Calculated properties

We ran r2SCAN+U and HSE06 on Cr(SO4)F (P-1) and found that its ω_LO,max is 1261 cm-1.
When Fe1 O7 P2 Pb1 (P21/c) (calculated at 300 K) is calculated with r2SCAN+U, the lattice thermal conductivity is 1.2 W/m·K, the lattice thermal conductivity without isotope scattering is 1.2 W/m·K, the lattice thermal conductivity κ_L for 100 nm grains is 1.0 W/m·K, the phonon thermal diffusivity D_ph is 0.56 mm²/s, the volumetric heat capacity at constant volume is 2.14 MJ/(m³ K) and the heat-capacity-weighted relative anharmonic linewidth (% of phonon frequency) is 3.2.